ordered PdPtSi₀.₅Ge₁.₅ (space group I4mm) was studied in GGA-PBE, where its V/N equals 15.9 Å³ per atom.